Calculated properties

| compound | symmetry | system | theory | remark | magnetization M [Bohr magnetons per atom] |
|---|---|---|---|---|---|
| Ni2Cu4Al | R3m | -2.4% biaxial strain in the (0001) plane | PBEsol | - | 0.04 |
| ScTi2CrO6 | R3 | - | HSE06 | doubtful | 0.10 |
| Fe3Pt2Pd5 | P4/mmm | - | r2SCAN | - | 1.17 |
| C4H12Br4FeAs | F-43m | - | revPBE0 | - | 0.23 |
| GdVO4 | I41/amd | +0.75% biaxial strain in the (100) plane | PBEsol | - | 1.17 |
| Fe5Pt3 | I4/mmm | on the lattice of Fe5Co3 | PBEsol+SOC | - | 1.74 |
| Co5Al | P-62m | - | PBEsol | - | 1.10 |
| Zr4CrN5 | R-3m | +3.6% uniaxial strain along [0001], other dimensions held | r2SCAN | - | 0.22 |
| VMnFe4 | F-43m | on the lattice of VMoFe4 | PBEsol | doubtful | 1.52 |
| Sr3MgFe2O9 | P-3m1 | -4.5% biaxial strain in the (0001) plane | PBEsol+U | - | 0.00 |
| Mn3NiSi4 | R3 | - | rMS-RPBEl | - | 0.15 |
| FeMg6Ge2 | P-62m | - | optPBE-vdW | - | 0.17 |
| ZrFeRh4 | F-43m | - | GAM | - | 0.77 |
| MoPt4Se10 | C2/m | - | rev-vdW-DF2 | - | 0.08 |
| Zr2VS4Se2 | P3m1 | at 4 GPa | rev-vdW-DF2 | - | 0.07 |
| Mn5ZnGa4 | P4/mmm | +0.8% biaxial strain in the (001) plane | PBEsol | - | 1.23 |
| half-Heusler URhSb | - | - | PBEsol | - | 0.67 |
| C12H11Cl3CoN6 | P-1 | at 0.5 GPa | LDA | - | 0.09 |
| Fe14AlGe | Cmmm | - | r2SCAN | - | 2.26 |
| Fe5Si | P-3m1 | +1% biaxial strain in the (0001) plane | r2SCAN+rVV10 | - | 2.09 |
| URh2Ge2 | I4/mmm | +2.4% uniaxial strain along [100], other dimensions held | PBEsol | - | 0.00 |
| MnPt3Ni4 | P4/mmm | -0.5% biaxial strain in the (001) plane | r2SCAN | not the ground state | 1.03 |
| MgTaCo2 | Fm-3m | - | LDA | - | 0.00 |
| RbAmO2F2 | R-3m | +2.25% biaxial strain in the (11-20) plane | HSE12s | - | 0.67 |